1. GaInPt (Pnma): r²SCAN plasma energy ħω_p 7.38 eV, r.m.s. Fermi speed 10.5 ×10⁵ m/s, electrical resistivity times electron MFP 9.86 ×10⁻¹⁶ Ω m², minimum unscreened plasma frequency 7.20 eV, ω<sub>p</sub>,max 7.59 eV, resistivity × MFP along the best axis 9.46 ×10⁻¹⁶ Ω m²
2. Ga<sub>2</sub>Ta<sub>3</sub>Zr (Fmm2): r²SCAN elastic shear modulus 116 GPa, Young's modulus E 287 GPa, transverse contraction ratio 0.23, density 12.2 g/cm³, bulk modulus of elasticity 177 GPa, elastic anisotropy index Aᵁ 0.19
3. CaYAgZn (P4mm): r²SCAN L* (CIELAB colour) 74, a* (CIELAB colour) 2, CIELAB b* 8, CIELAB chroma C* 8
4. PdAu2Bi (P4/mmm): r²SCAN reflectivity for light of wavelength 450 nm 55 %, reflectivity for light of wavelength 550 nm 59 %, reflectivity for light of wavelength 633 nm 61 %, reflectivity for light of wavelength 650 nm 62 %
5. AlPtIrSc (F-43m): r²SCAN Sc-3d N(E<sub>F</sub>) per eV per Sc atom 0.36, Ir-5d N(E<sub>F</sub>) per eV per Ir atom 0.70, Pt-5d N(E<sub>F</sub>) per eV per Pt atom 0.50, Al-3p N(E<sub>F</sub>) per eV per Al atom 0.28
6. KCaTmBr6 (P-31c): r2SCAN+rVV10 shifted to the HSE06 gap refractive index for 589 nm light polarised normal to the c axis 1.77, refractive index n in the crystallographic c direction at λ = 589 nm 1.76
7. AlFeMn<sub>2</sub> (P4mm): r²SCAN unscreened intraband plasma energy 3.55 eV, unscreened plasma energy (minimum over polarisation directions) 3.13 eV, lowest plasmon excitation energy 16.85 eV, −Re(ε)/Im(ε) at a wavelength of 633 nm 0.06, α<sub>s</sub> (opaque sample) 43 %, light transmittance τ<sub>v</sub> of a 10 nm layer 24 %
8. InCuGd (P-62m): r²SCAN mean atoms-in-molecules (AIM) basin volume for Gd 19.2 Å3, mean atoms-in-molecules (AIM) basin volume for Cu 20.1 Å3, mean atoms-in-molecules (AIM) basin volume for In 24.6 Å3
9. Hg2CuTi-type GaCrFe<sub>2</sub>: r²SCAN Im ε<sub>inter</sub> at ħω = 0.5 eV 35, Im ε<sub>inter</sub> at ħω = 0.75 eV 20, Im ε<sub>inter</sub> at ħω = 1 eV 11, Im ε<sub>inter</sub> at ħω = 1.25 eV 30, Im ε<sub>inter</sub> at ħω = 1.5 eV 32, Im ε<sub>inter</sub> at ħω = 2 eV 20
10. WTa<sub>6</sub> (R-3): r²SCAN L* (CIELAB colour) 72, a* (CIELAB colour) 2, CIELAB b* -2, CIELAB chroma C* 3
11. Zn<sub>2</sub>AgNi (P4/mmm): r²SCAN reflectance dip wavelength 490 nm, reflectivity at the dip 37 %
12. ScHBrCl (P-6m2): r2SCAN+rVV10 valence-band hole effective mass within the ab plane 1.9 m_e, m<sub>h</sub>* along c 2.8 m_e